r2SCAN meta-GGA predicts that the (Fᵢ–Fᵢ) defect complex in hexagonal GaN (charge -1, Cs symmetry, local vibrational mode: the highest of 4 found about its light atoms, in a phonon gap) (remark: its lab check passed, but had no case like this) has a harmonic wavenumber shift Δν for ¹⁵N-for-¹⁴N substitution at one nitrogen atom 2.29 Å from the defect's fluorine of -8.8 cm-1. HSE06 hybrid DFT gives N on O's site next to a vacancy of O in monoclinic HfO2 (space group P21/c) (on the O site with 3 Hf neighbours at a mean 2.08 Å and the O site with 3 Hf neighbours at a mean 2.08 Å, net spin 0 μB at charge +3 and 1 μB at charge +2, in a metastable form at charge +2) (remark: one charge is never the lowest (negative U)) an ε(+3/+2) − Ev of 3.73 eV and an Ec − ε(+3/+2) of 1.99 eV. rev-vdW-DF2 gives the band of the rock of CH3 bonded to Ga (the higher in wavenumber of 2 such; 2 modes per cell) at the reacting site after the step Hf-O-H* + GaMe3 → Hf-O-GaMe2* + CH4 (earlier: HfCl4 binds at O-H and loses Cl as HCl, then H2O replaces the grafted group's Cl with OH, releasing HCl (three times)) on OH-terminated α-cristobalite SiO₂(101) with 4.9 single Si-OH groups per nm² (simulation cell of 1.6 nm²) (remark: not checked against measurements; the product may have lower forms) an IR intensity per cell from the dynamic dipole normal to the surface of 29 km/mol. HSE06 hybrid DFT gives the (Ge_Al–Zn_Al) defect complex in wurtzite AlN (space group P6₃mc, #186) (charge +1, spin 1/2, about C1 symmetry, nucleus: Zn with 4 N at 1.95 to 2.22 Å, part of the defect, 2.22 Å from the atom with the most spin) (remark: the isotropic part lacks core polarization) a ⁶⁷Zn Fermi contact parameter a of -52.9 MHz and a Zn-67 anisotropic HFCC A_dip (A∥ = A_iso + 2A_dip) of 8.73 MHz. r2SCAN on HSE06 geometries gives a Co_La center in hexagonal La₂O₃ (charge +1, spin 5/2, about C3v symmetry, nucleus: La with 7 O at 2.34 to 2.82 Å, 5.34 Å from the atom with the most spin) a site spin magnetisation (Voronoi-cell integration) of 0.001 electrons. DFT (PBEsol) gives diffusion of the Ni self-interstitial along the coincidence interface of NiAl(110) with O-terminated α-quartz SiO2(0001) (surface cell ratio 15:8, misorientation 30°, ε1 = 2.9% and ε2 = 0.8% in SiO₂) (remark: the same calculation in r2SCAN missed its lab check; an idealized interface; metastable, as the host can rebuild around the defect) an E_segr vs the same defect in bulk NiAl (<0 = bound) of -3.58 eV. HSE06 on r2SCAN geometries gives a Zn atom (bonded to 4 O; 3.02 Å from the defect) at interstitial H (charge -1; as H on metal; nearest metals Zn at 1.7 Å, Zn at 1.8 Å, In at 2.9 Å, Zn at 3.0 Å and Zn at 3.2 Å) in non-crystalline In-Zn oxide of metal composition In:Zn = 1:2 (remark: such values missed their lab check; a learned potential made the glass; usually not the lowest form at this charge; the sign means little, as η is near 1) a nuclear quadrupole coupling constant C_Q of ⁶⁷Zn of 20.0 MHz. harmonic transition-state theory on optB88-vdW//rev-vdW-DF2 gives the reaction CH3CH2I* → CH2CH2I* + H* on Rh(111) precovered with 1.9 acac per nm² (1.57 nm² cell, acac: acetylacetonate) (remark: the same calculation in rev-vdW-DF2 missed its lab check on clean surfaces' barriers) a log10(kf/s⁻¹) at 200 °C of 2.0, a log10(kf/s⁻¹) at 300 °C of 3.8 and a log10(kf/s⁻¹) at 400 °C of 5.0. optB88-vdW//rev-vdW-DF2 predicts that the Langmuir–Hinshelwood step Co(tmeda)Cl₂* + Al* → Co(tmeda)Cl* + AlCl* on Co(0001) (tmeda: tetramethylethylenediamine) (remark: this method puts whole depositions too far uphill; a bond is so stretched that an adsorbate may be little more than its pieces; a pose with a barely broken bond is lower) has a reaction energy with each species adsorbed separately of -0.53 eV. DD-r2SCAN gives a Nb_Al center in alpha-Al₂O₃ (space group R3̄c, #167) (total magnetic moment 2 μB for q = 0 and 3 μB for q = -1) (remark: such barriers missed their lab check, and real ones can be far lower) a classical electron-capture energy barrier from the crossing of the configuration-coordinate curves, initial charge 0 of 0.79 eV and an electron capture barrier from Marcus theory (initial charge state 0) of 0.73 eV. HSE06-D3(BJ)//r2SCAN+rVV10 gives the reaction H(g) + SiH3* → SiH2* + H2(g) (abstraction by a radical) at a surface Si atom on otherwise H-covered 4H-SiC(0001) (a neighbouring Si bears H, 0.98 nm² cell) (remark: not checked against measurements) a ΔE_ads before reaction (negative if bound) of -0.01 eV, an energy of the separated products relative to the separated reactants of -0.82 eV, an energy of the adsorbed products relative to the separated reactants, before desorption of -0.88 eV and a desorption energy E_des (gaseous product) of 0.06 eV. HSE06 hybrid DFT gives an O vacancy with added 2 H near the interface of SiO2 on the polar faces of 4H-SiC (2.6 Å into the amorphous SiO₂ from interface 1, the Si face (0001) of 4H-SiC against SiO₂) (remark: one site in one model) a M_tot (spin) for charge state 0 of 0.00 μ_B.